At the r2SCAN-D4/SMD//B3LYP-D4 with 12 explicit outer waters level, [Cd(H2O)7]²⁺ + HO2⁻ = [Cd(HO2)(H2O)5]⁺ + 2 H2O (aqueous) (ligand, in any protonation state: peroxide) (remark: the same calculation in ωB97M-V/SMD missed its lab check; the method's mean absolute error on like measurements is 1.9 log units) shows a log10 of the binding constant at 25 °C of 3.9.
According to optB88-vdW//rev-vdW-DF2, the surface reaction CH3CH_ads → CH2CH_ads + H_ads on CoSi(100), Co/Si termination (remark: not checked against measurements) has a reaction energy (each species adsorbed separately) of -0.12 eV.
According to ωB97M-V//r2SCAN+rVV10 with a CCSD(T) cluster correction, the reaction Cl* + H* → HCl(g) (recombinative desorption) at the two atoms of one dimer (Ge-Cl and Ge-H) on otherwise H-passivated Si(001)-2×1 surface (2.36 nm² surface cell) (remark: not checked against measurements) has a reaction energy (to the separated products) of 2.19 eV, a reaction energy (to the adsorbed products, before desorption) of 1.98 eV and a desorption energy of the gaseous product of 0.21 eV.
According to transition-state theory on HSE06-D3(BJ)//r2SCAN+rVV10, the reaction Si-H* + Hf(MeCp)2Me2 → Si-Me* + HfH(MeCp)2Me (Hf(MeCp)2Me2 = dimethylbis(methylcyclopentadienyl)hafnium) on Si(100)-(2×1):H with one H per dimer atom (cell footprint 1.18 nm², gas pressure set to 10 Pa) (remark: r2SCAN+rVV10 missed its lab check on sticking probabilities; crowded by its periodic images; with estimated vibrations) has a log10 of the net rate per site in s⁻¹, ignoring competing reactions (150 °C) of -7.3, a log10 of the net rate per site in s⁻¹, ignoring competing reactions (250 °C) of -6.4, a log10 of the net rate per site in s⁻¹, ignoring competing reactions (350 °C) of -5.7 and a log10 of the net rate per site in s⁻¹, ignoring competing reactions (450 °C) of -5.2.
At the r2SCAN+rVV10 level, monoclinic (P21/c) Hf0.5Zr0.5O2 with Ga on 6.25% of the cation sites and compensating vacancies on 1.56% of the O sites (clamped to the polar phase's (111) plane at +2% biaxial strain, in its own lowest orientation, one quasi-random Hf15Zr15Ga2O63 cell) (remark: not checked against measurements) shows an energy relative to the polar Pca21 film of 1.6 meV per formula unit.
At the transition-state theory on RPBE with PBEsol's prefactor level, a single Ru adatom on one layer of pseudomorphic Ni on Cu(111) (remark: not checked against measurements; the added element's arrangement is assumed; only a scale, as the barrier is under 3 kT) shows a rate per path of hopping in the easiest direction (250 °C) of 3.1e+11 s⁻¹ and a rate per path of hopping in the easiest direction (400 °C) of 5e+11 s⁻¹.
At the HSE06 (partly with r2SCAN force constants) + T-matrix and Boltzmann transport level, a tin substitutional on indium in indium gallium zinc oxide [R3m] (ordered structure, charge state +1, phonon-carrier scattering neglected, directionally averaged) (remark: the same calculation in r2SCAN missed its lab check on dopants that give free carriers; the defect's scattering is probably a little low; the real, disordered material conducts heat much less well) shows a threshold defect concentration (lowering the lattice thermal conductivity at 300 K by 10%) of 4.8e+20 cm⁻³.
According to harmonic transition-state theory on r2SCAN+rVV10//rev-vdW-DF2, the reaction Rh(C2H4)2(Cp)* → Rh(C2H4)(Cp)* + C2H4* on Rh(111) precovered with 5.1 H per nm² (surface cell area 1.57 nm²) (remark: the same calculation in rev-vdW-DF2 missed its lab check on clean surfaces' barriers; a lower path, on which other bonds change too, may exist; any barrier to entering the layer is left out; only an estimate, as no saddle converged; the slab's lower magnetic state isn't used; may be too fast, as any rise to the separated fragments isn't counted) has a log10 of the reaction probability per collision from the gas (300 °C, if the layer doesn't block it) of 0.0.
At the HSE06 level, B on Al's site next to a vacancy of N in wurtzite AlN [P63mc] (in its lowest form at each charge) (remark: not checked against measurements) shows a relaxation volume (charge +1, Fermi level at the valence band top) of -8.5 Å³, a relaxation volume (charge +1, Fermi level at the conduction band bottom) of -1.5 Å³, a slope of the formation energy with tensile biaxial strain in the (001) plane (charge +1, Fermi level at the valence band top) of 218 meV/%, a slope of the formation energy with tensile strain under uniaxial stress along [100] (charge +1, Fermi level at the valence band top, minimum over orientations) of 37 meV/% and a slope of the formation energy with tensile strain under uniaxial stress along [100] (charge +1, Fermi level at the valence band top, maximum over orientations) of 159 meV/%.
According to r2SCAN, missing oxygen atom in amorphous In-Ga-Zn oxide with In, Ga and Zn in the atomic ratio 10:1:1 (average for O sites with 4 In nearest neighbors) (remark: a learned potential made the glass; not checked against measurements) has an energy relative to the average O site (charge +2) of -0.03 eV.
According to HSE06, a rhodium substitutional on indium in indium phosphide (remark: less sure for a partly filled d or f shell; a charge may not be stable) has a transition level above valence band (+2/+1) of 0.08 eV and a transition level below conduction band (+2/+1) of 1.33 eV.
According to r2SCAN+rVV10//rev-vdW-DF2, the reaction Si(CH3)(OCH(CH2N(CH3)2)(CH3))* → SiOCH(CH2N(CH3)2)(CH3)* + CH3* on Ni(111) (remark: not checked against measurements) has a reaction energy (each species adsorbed separately) of 0.25 eV.
At the rev-vdW-DF2//r2SCAN+rVV10 level, the etch step *RuO + *F → RuOF(g) (the Ru is an adatom, and takes F from the terrace) on Ru(0001) whose terrace holds 8.9 F atoms per nm² (1.01 nm² surface cell) (remark: not checked against measurements; a structure isn't fully relaxed; its electronic state is in doubt; the initial surface has a lower form) shows a reaction energy (to the adsorbed products, before desorption) of -1.36 eV.
At the r2SCAN level, an O vacancy with added S near the interface of amorphous HfO2 on amorphous InGa3Zn2O8 (0.7 Å into the amorphous InGa3Zn2O8 from interface 1) (remark: one site in one model; shallow levels aren't counted; includes a wider rearrangement of the stack) shows a stable charge with the Fermi level at the VBM of amorphous InGa3Zn2O8 of 4 e and a stable charge with the Fermi level at the CBM of amorphous InGa3Zn2O8 of 0.00 e.
According to optB86b-vdW, a bilayer of WSSe (Se-W-S from the bottom) on MoSSe (S-Mo-Se from the bottom) in AbA AbA stacking (registry given bottom first, anions in caps, strained to a shared lattice constant a) (remark: not checked against measurements; sensitive to the choice of valence shells) has an energy relative to AbA BcB stacking of 64.53 meV per unit cell and an interlayer spacing between the facing atomic planes of 3.806 Å.
According to HSE06, a carbon substitutional on arsenic in ordered In0.75Al0.25As [P-43m] (ordered phase of the alloy) (remark: not checked against measurements) has a highest stable charge of 0.00 e and a lowest stable charge of -1 e.